Task: estimate the SCAN+rVV10 result for Te substituting for S in Ag2HgSiSSe3 in Cm (1 in 4) (remark: doubtful: it includes the strain energy of another functional's geometry).
Answer: substitutional energy 0.9 eV

Q: What does PET-OMat-S (machine-learned potential) give for the Cd$_{\mathrm{Ca}}$ defect (14-fold site) in intermetallic Ca$_{5}$MgGa$_{2}$ in Fmmm (substituted fraction x = 1/20)?
A: The substitutional energy is 0.0 eV.

Q: What does DFT-PBEsol give for Co substituting for Ni (next to 3 Ge and 3 Si) in Pt4Ni4Ge5Si3 in Cm (1 in 8)?
A: The density of states within about 0.4 eV of the Fermi energy is 0.316 states/eV per atom.

Q: What does DFT-r2SCAN give for the lead tin sulfide Pb$_{5}$Sn$_{3}$S$_{8}$ in Pmm2?
A: The cell parameter a is 4.173 Å, the unit cell dimension b is 11.84 Å and the cell length c is 8.433 Å.

Task: estimate the PBEsol+DMFT result for the Pb$_{\mathrm{Cu}}$ defect in potassium copper nickel fluoride K$_{2}$CuNiF$_{6}$ in I4/mmm (substituted fraction x = 1/4).
Answer: max. long-lived d moment (PM state) 1.920 μB and largest instantaneous d-electron local moment 1.940 μB

Q: What does DFT-r2SCAN give for Co substituting for Ni (site 1 of 2) in CsNiF3 in R3m (1 in 6)?
A: The substitutional energy is 0.2 eV.

Q: What does DFT-HSE06 give for SrLaScSnO6 in R3?
A: The cell parameter a is 5.754 Å, the cell length c is 13.95 Å, the density is 6.057 g/cm^3, the average nearest-neighbor distance is 2.134 Å, the average distance from La to its 6 nearest neighbors is 2.545 Å and the average distance from Sc to its 6 nearest neighbors is 2.095 Å.

Q: What does DFT-PBEsol give for Cd3Mg3SeSTe4 in Cm?
A: The average volume per atom is 31 Å^3/atom.